Simulation summary

* ZrTiNbN3 (zirconium titanium niobium nitride) [Imm2], (010) facet, t_film = 6.6 Å: r2SCAN surface energy γ 1.49 J m⁻²
* MgO [Fm-3m], (001) surface, 10.4 Å film: PBEsol (remark: doubtful: it includes the strain energy of another functional's geometry) surface energy γ 0.95 J m⁻²; vs experiment: surface energy = 1.2 J/m² (rock-salt, (001) face)
* LaSi2TaO8 [I-4m2], (100) surface, 6.9 Å film: PW91 (remark: doubtful: it includes the strain energy of another functional's geometry) surface energy γ 0.48 J m⁻²
* Na2AgIn3S6 (sodium silver indium sulfide) [C2/m], (010) facet, t_film = 11.3 Å: PBEsol surface energy γ 0.50 J m⁻²
* CsNaAu2 intermetallic [P4/mmm], (110) facet, t_film = 11.1 Å: LDA (remark: doubtful: it includes the strain energy of another functional's geometry) surface energy γ 0.32 J m⁻²
* (001)-oriented MnP-type WP surface, t_film = 6.2 Å: PBEsol surface energy γ 2.49 J m⁻²
* NbAs (niobium arsenide) [I41md], (110) facet, t_film = 3.6 Å: PBEsol surface energy γ 1.98 J m⁻²
* (111)-oriented W surface, t_film = 10.9 Å: PET-MAD-S 1.6 (machine-learned potential) surface energy γ 4.00 J m⁻²; vs experiment: W (bcc, Im-3m): mean surface energy = 2.8 J/m²
* In2GaP3 (indium gallium phosphide) [I-4m2], (100) facet, t_film = 4.0 Å: PBE+D3(BJ) (remark: doubtful: it includes the strain energy of another functional's geometry) surface energy γ 0.73 J m⁻²
* MgCdTe2 [P3m1], (11-20) surface, 9.2 Å film: WC (remark: doubtful: it includes the strain energy of another functional's geometry) surface energy γ 0.31 J m⁻²
* SiGeO4 [P21], (100) surface, 4.4 Å film: LDA (remark: doubtful: it includes the strain energy of another functional's geometry) surface energy γ 0.56 J m⁻²
* (100)-oriented In2BP2As surface [I-4m2], t_film = 7.6 Å: PBEsol surface energy γ 0.47 J m⁻²
* TiNbGe4 (titanium niobium germanide) [F222], (110) facet, t_film = 8.6 Å: PBE (remark: doubtful: it includes the strain energy of another functional's geometry) surface energy γ 1.70 J m⁻²
* Ga3AlN4 [P3m1], (11-20) surface, 4.8 Å film: PBEsol (remark: doubtful: it includes the strain energy of another functional's geometry) surface energy γ 2.04 J m⁻²
* Rb2PdTe2 [Immm], (100) surface, 6.0 Å film: optB88-vdW (remark: doubtful: it includes the strain energy of another functional's geometry) surface energy γ 0.58 J m⁻²
* PtNiAl2 intermetallic [Pmn21], (100) facet, t_film = 8.3 Å: SevenNet-0 (machine-learned potential) surface energy γ 1.46 J m⁻²
* Sr2ZrTiO6 (strontium zirconium titanium oxide) [I4/m], (100) facet, t_film = 8.4 Å: SevenNet-0 (machine-learned potential) surface energy γ 0.95 J m⁻²
* (010)-oriented Cd2HgSTe2 surface [Imm2], t_film = 6.7 Å: PET-MAD-S 1.6 (machine-learned potential) surface energy γ 0.29 J m⁻²
* (110)-oriented alpha-CuInSe2 surface, t_film = 4.1 Å: MS2 (remark: doubtful: it includes the strain energy of another functional's geometry) surface energy γ 0.32 J m⁻²
* (110)-oriented antifluorite K2PtCl6 surface, t_film = 10.3 Å: PBEsol surface energy γ 0.11 J m⁻²
* BaSnGe2 (barium tin germanide) [Cmcm], (001) facet, t_film = 10.4 Å: r2SCAN surface energy γ 0.34 J m⁻²
* TaMo intermetallic [Cmmm], (010) facet, t_film = 11.6 Å: MACE-MPA-0 (machine-learned potential) surface energy γ 2.71 J m⁻²
* Zr2Ga intermetallic [I4/mcm], (101) facet, t_film = 6.3 Å: PBEsol surface energy γ 1.89 J m⁻²
* CaCo2P2 (calcium cobalt phosphide) [I4/mmm], (100) facet, t_film = 7.6 Å: r2SCAN (remark: doubtful: it includes the strain energy of another functional's geometry) surface energy γ 1.49 J m⁻²